DFT results

Formula  Space group  Method  Result
monoclinic wolframite ScNbO₄  -  r2SCAN meta-GGA  magnetization M 0.00 μB/atom
Mg₂HfAl₅B₄  P-6m2  DFT (PBEsol)  ρ 4.04 g/cm3; DOS at the Fermi level 0.32 per eV per atom